First-principles data

Calculations on Mn2Ba8O9 (space group No. 115) with r2SCAN yield a formation energy of -2.49 eV atom⁻¹.
Calculations on MnH2P2O5 (space group No. 5) with r2SCAN+U yield a formation energy of -1.81 eV atom⁻¹.
With r2SCAN, we obtain for AuReO4 (space group I41/a) a calculated density of 8.78 g/cc, a ΔE vs. competing phases of 145 meV atom⁻¹ and a cohesive energy of 4.83 eV atom⁻¹.
Calculations on BeNi3S4 (space group P-4m2) with r2SCAN (remark: the magnetic order is undecided) yield a largest local moment of 0.42 μ_B, a net magnetization of 0.00 T, a magnitude of the spin polarisation P at the Fermi energy of 0.0 % and a magnetic energy difference ΔE = E_other − EFM (lowest-energy other order) of -1 meV per magnetic atom.